DFT results

Compound	Symmetry	Case	experiment	Method	Remark	Computed band gap [eV]
gold tantalum selenide Au3TaSe4	P-43m	-	-	HSE06	-	1.3
ordered Sn0.75Ge0.25O2	P-4m2	under 2.5 GPa	-	HLE17	-	1.6
Na4OI2	I4/mmm	-	-	HSE06	-	3.7
yttrium ruthenium silicide YRuSi	P4/nmm	-	-	HSE06	-	0.0
Ba6ZrSe5S3	Fmm2	-	-	PBEsol	-	1.9
Rb2BeO2	I4/mmm	on the lattice of K2BeO2	-	PBE0	-	5.2
Na3VH6	R-3	-	-	HSE06	doubtful: the run may have ended in a false, metastable or unconverged electronic or spin state	0.0
zinc-blende CdTe	F-43m	+1.5% shear, axes [001] and [110]	unstrained CdTe (cubic, F-43m): band gap = 1.44 eV (direct)	r2SCAN+SOC	-	0.9
delafossite CuInO2	R-3m	+3.6% shear strain between [0001] and [1-100]	-	PBEsol	-	0.4
vanadium sulfide V2S5	P21/m	-	-	HSE06+D3(BJ)	-	0.3
MgCdS2	R3m	+1% uniaxial strain along [0001], other dimensions held	-	HSE06	-	2.9
AlAsO4	Cmmm	-	-	HSE06	-	3.6